First-principles data

[r2SCAN+D3(BJ)] trigonal Hf5S3Se5Te2 in P3m1, P at the Se position (P_{Se}) (site 2 of 5), 1 in 15: density of states within about 0.4 eV of the Fermi level = 0.124 states/eV per atom
[revTPSS] tetragonal InAlPt4Ti4Sb2 in I-4 (remark: doubtful: it includes the strain energy of another functional's geometry): formation energy = -0.76 eV per atom
[MS-PBEl] 4Hb-tantalum(IV) selenide, O at the Se position (O_{Se}) (site 2 of 2), 1 in 24 (remark: doubtful: it includes the strain energy of another functional's geometry): substitution energy = -1.84 eV
[PBEsol] monoclinic Sr6SeTe5 in C2/m, neutral Te vacancy (V_{Te}) (site 1 of 3), 36-atom cell (remark: doubtful: the moment doesn't fit the electron count, so bands are partly filled on this k-mesh): net spin moment of the cell = 0.750 μB, largest spin moment on one atom = 0.019 μB
[HISS] SrSiAs2O8, (100) film, about 12 Å thick (on the ordered crystal's own axes): calculated smallest direct gap = 0.215 eV
[PBEsol] α-Cu2BaS2, neutral S vacancy (V_{S}) (site 1 of 2), 40-atom cell, from the pure elements: formation energy = 3.50 eV
[HSE06] CdHg4Te5 in I-4, neutral Te interstitial, 30-atom cell, from the pure elements (remark: doubtful: it includes the strain energy of another functional's geometry): formation energy = 1.60 eV
[PBEsol] monoclinic FeKSe2 in C2/c, Mn at the Fe position (Mn_{Fe}), 1 in 8: substitution energy = -0.24 eV
[r2SCAN] orthorhombic Cu2Au3(001) surface in Immm, 22.5 Å film: density of states within about 0.2 eV of the Fermi level = 0.275 states/eV per atom
[r2SCAN] tetragonal In2CuAu9 in P4/mmm, Hg at the Au position (Hg_{Au}) (site 3 of 4), 1 in 18: lattice constant a = 4.206 Å, lattice constant c = 12.11 Å, mean distance from the doped site to its 12 nearest neighbours = 2.990 Å, change in volume per atom = 1.187 %
[r2SCAN] cubic SnY3C in Pm-3m, In at the Sn position (In_{Sn}), 1 in 8: density of states within about 0.4 eV of the Fermi level = 0.401 states/eV per atom
[SG4] tetragonal ZnIr2Sc3(110) surface in P4/mmm, 6.7 Å film: work function = 3.78 eV